Calculations on tungsten carbide [P-6m2, No. 187] (isostructural with WC, [1-100] shear on (0001), isotropic pressure held at 4 GPa, remaining stresses relaxed, stress and strain in excess of their hydrostatic values) with r2SCAN yield a true (Cauchy) shear stress when sheared by 15.7% of 37.9 GPa, a true (Cauchy) shear stress when sheared by 17.5% of 37.1 GPa and a true (Cauchy) shear stress when sheared by 21% of 33.6 GPa.

Calculations on palladium silicide [P-62m, No. 189] (Fe2P prototype, fully relaxed shear in the (11-20)[0001] slip system) with RPBE yield a true (Cauchy) shear stress when sheared by 21% of 9.12 GPa.

Calculations on Zr [P63/mmc] (in shear on (0001) along [1-100], other stresses relaxed) with RPBE yield a true (Cauchy) shear stress when sheared by 17.5% of 3.19 GPa and a true (Cauchy) shear stress when sheared by 21% of 1.97 GPa.

With PBEsol, we obtain for indium oxide [Ia-3, No. 206] (C-type structure, [1-11] shear on the (011) plane, all other stress components zero) a true (Cauchy) shear stress when sheared by 1.4% of 0.84 GPa, a true (Cauchy) shear stress when sheared by 3.5% of 2.10 GPa, a true (Cauchy) shear stress when sheared by 7% of 4.18 GPa, a true (Cauchy) shear stress when sheared by 10.5% of 6.19 GPa, a true (Cauchy) shear stress when sheared by 14% of 8.11 GPa and a true (Cauchy) shear stress when sheared by 17.5% of 9.85 GPa.

Calculations on a periodically ordered alloy containing 1 Be_In per 8 In lattice sites in indium phosphide [F-43m, No. 216] (neutral In7BeP8 supercell, space group F-43m, (111)[11-2] shear, all other stress components relaxed) with PBEsol yield a true (Cauchy) shear stress when sheared by 1.4% of 0.30 GPa, a true (Cauchy) shear stress when sheared by 3.5% of 0.73 GPa, a true (Cauchy) shear stress when sheared by 7% of 1.41 GPa, a true (Cauchy) shear stress when sheared by 10.5% of 2.03 GPa, a true (Cauchy) shear stress when sheared by 14% of 2.57 GPa and a true (Cauchy) shear stress when sheared by 17.5% of 3.03 GPa.